First-principles data

a-Si3N4 with 4.3 NH2/nm² and 4.3 NH/nm², (dimethylamino)dimethyl(3,3,3-trifluoropropyl)silane adsorbed, 1.16 nm² of surface per supercell by r2SCAN+rVV10 (remark: one patch of a glass that a learned potential made; the slab has a lower form) => shortest N–H distance between the molecule and the surface (N in the molecule, H in the surface) 2.18 Å, shortest F–H distance between the molecule and the surface (F in the molecule, H in the surface) 2.12 Å, Bader charge of the adsorbate -0.03 e
hydrogen-passivated Si0.5Ge0.5(100)-(2×1) surface with a single H on every dimer atom, (dimethylamino)trimethylsilane adsorbed, 1.22 nm² of surface per supercell by r2SCAN+rVV10 (remark: one random arrangement of the alloy) => shortest N–H distance between the molecule and the surface (N in the molecule, H in the surface) 2.22 Å
a-SiO2 slab with 4.1 surface OH per nm², bis(tert-butylimido)bis(dimethylamido)molybdenum adsorbed, 1.45 nm² of surface per supercell by r2SCAN+rVV10 (remark: one patch of a glass that a learned potential made; the slab has a lower form) => shortest N–H distance between the molecule and the surface (N in the molecule, H in the surface) 1.77 Å, Bader charge of the adsorbate 0.15 e